Calculated properties

ZrVO4 (C2/m) by r2SCAN+D3(BJ) → enthalpy of formation -3.1 eV per atom